Simulation summary

GGA-PBEsol predicts that SiO₂ (silica) (space group P2₁) (remark: doubtful) has a lattice parameter along the a axis of 5.007 angstrom.
r²SCAN predicts that chalcopyrite copper aluminum disulfide (-2% biaxial strain in the (110) plane) has a lattice parameter along the a axis of 5.285 angstrom, a c-axis lattice parameter of 10.26 angstrom, a mass per unit volume of 3.588 g/cm³, an average nearest-neighbor distance ⟨dNN⟩ of 2.251 angstrom, a shortest Cu–neighbor distance in the first coordination shell of 2.281 angstrom and a maximum first-shell Cu–neighbour separation r_max of 2.293 angstrom. Experimentally, unstrained CuAlS2 (chalcopyrite, I-42d) has a = 5.323, c = 10.44 Å (298 K) and a density of 3.47 g/cm³.